Compound; Symmetry; Functional; E_f [eV atom⁻¹]
BaCrV2O8; No. 164; r²SCAN; -2.65
Hf5C4N; No. 71; r²SCAN; -1.35
MnIr2Sn; Fm-3m; MACE-MPA-0 (machine-learned potential); -0.15
C14H4Se12; No. 4; r2SCAN+D3(BJ); 0.46